Computed values

AgSn2Sb3 (Cc); r2SCAN+rVV10 (remark: metallic, and in good metals electrons carry most of the heat); bulk over shear modulus 2.64; longitudinal sound speed 3.47 km/s; transverse sound speed 1.74 km/s; mean sound speed 1.96 km/s; Debye temperature 180 K; minimum lattice thermal conductivity 0.37 W/(m K)